Calculated properties

compound	space group	case	functional	result
γ-copper monobromide	-	(1 1 0) surface plane	r2SCAN meta-GGA	E_surf 0.09 J m⁻²
Cu3Si2Bi3	P63/mmc	-	r2SCAN+rVV10	net magnetic moment μ 0.00 μ_B/atom
copper iron scandium oxide CuFeSc2O5	P6_3/mmc	-	r2SCAN+U	V/N 12.0 A^3/atom
intermetallic SrZnSn2	P2_1/m	-	r2SCAN meta-GGA	V/N 27.3 A^3/atom
BC8N	Cc	-	r2SCAN meta-GGA	K_0 142 GPa
MgGaAt5	P-1	-	r2SCAN+rVV10	E_f -0.60 eV/atom
praseodymium cadmium antimonide Pr2Cd3Sb4	Pc	-	r2SCAN+rVV10	V/N 30.6 A^3/atom
TcTe2O6	P-42_1m	-	r2SCAN meta-GGA	K_0 65 GPa
hafnium titanium oxide HfTi3O5	P2_1	-	r2SCAN+U	V/N 11.4 A^3/atom
yttrium diselenide	P2_1/c	without spin polarization	r2SCAN+rVV10	V/N 22.9 A^3/atom
zirconium titanium chromium germanide ZrTiCr2Ge2	P2_1/m	(1 1 2) surface plane	r2SCAN meta-GGA	WF 4.24 eV
bismuth ruthenium fluoride BiRuF7	P2_1/c	-	r2SCAN+rVV10	theoretical E_g^dir 0.70 eV
ruthenium tungsten oxide RuWO6	P4/m	-	r2SCAN+rVV10	E_f -1.51 eV/atom
GeIr2O5	Cmcm	-	r2SCAN meta-GGA	net magnetic moment μ 0.00 μ_B/atom
intermetallic YPd15Sn4	P4/mmm	-	r2SCAN meta-GGA	E_f -0.57 eV/atom
cobalt gold oxide Co3AuO6	P-1	-	r2SCAN+U	density 7.87 g/cm^3; E_compound − E_competing phases 71 meV per atom; density of states at the Fermi level 0.13 per eV per atom
intermetallic Fe3Co3Ga2	Pmmm	-	r2SCAN meta-GGA	theoretical band-gap energy 0.00 eV
Li2Hg2O2(O2)	P-1	-	HSE06 hybrid DFT	theoretical E_g^dir 2.07 eV
ScGe3N5	P6_3/m	-	r2SCAN meta-GGA	net magnetic moment μ 0.00 μ_B/atom
WRe2Fe8Be4Si	P4/mmm	-	r2SCAN meta-GGA	net magnetic moment μ 0.00 μ_B/atom
In3WN5	P-1	-	r2SCAN meta-GGA	E_f -0.12 eV/atom
Pr4Mn8GeSi3C4	P4mm	-	r2SCAN meta-GGA	V/N 17.5 A^3/atom
Nd2EuVSe6	Pnnm	-	r2SCAN meta-GGA	E_f -1.81 eV/atom
zinc gold oxide Zn2Au2O3	I4_1/amd	-	r2SCAN meta-GGA	density 9.68 g/cm^3; E_compound − E_competing phases 162 meV per atom; cohesive energy (E_coh) 3.44 eV/atom